reaction Ti(N(CH3)2)3(Cp)* → Ti(N(CH3)2)2(Cp)* + N(CH3)2* on Si-terminated C54-TiSi2(111) precovered with 13.2 H per nm², A = 1.82 nm² by optB88-vdW//rev-vdW-DF2 (remark: the same calculation in rev-vdW-DF2 missed its lab check on clean surfaces' barriers; the surface itself rearranges; the layer rearranges into a lower form than its reference; counts from the reactant's rearranged layer; the top may be too high, as its layer is in a higher form than the reactant's; the search may have missed a lower arrangement of the layer; may include a further rebuilding of the surface) => activation barrier from the adsorbed reactant 1.38 eV
Ir(CH2CHCH2)3* → Ir(CH2CHCH2)2(CH2CHCH)* + H* on Ir(111) precovered with 3.1 CH2CHCH2/nm², A = 1.61 nm² by r²SCAN+rVV10//rev-vdW-DF2 (remark: the same calculation in rev-vdW-DF2 missed its lab check on clean surfaces' barriers; the barrier may be far too high, as the path may not begin at the reactant's lowest pose) => activation barrier from the adsorbed reactant 0.55 eV
surface reaction NiCl2* → NiCl* + Cl* on NiAl (110), Al/Ni-terminated, carrying 7.5 Cl per nm² beforehand, A = 0.94 nm² by optB88-vdW//rev-vdW-DF2 (remark: the same calculation in rev-vdW-DF2 missed its lab check on clean surfaces' barriers; an adsorbed state may be short-lived; the saddle has no imaginary mode on a rigid slab; the layer rearranges into a higher form than its reference, and a lower one may exist) => activation barrier from the adsorbed reactant 0.30 eV
the reaction Ru(CH2CHCH2)2(cod)* → Ru(CH2CHCH2)(cod)* + CH2CHCH2* on Ru(0001) precovered with 7.5 CO per nm², 1.59 nm² cell, cod: 1,5-cyclooctadiene by rev-vdW-DF2 (remark: this method missed its lab check on clean surfaces' barriers; the barrier may be too high, as the path starts above the reactants' lowest state; the saddle has no imaginary mode on a rigid slab; a lower path may have been missed; the saddle is mainly another motion than the bond's breaking) => activation barrier from the adsorbed reactant 0.74 eV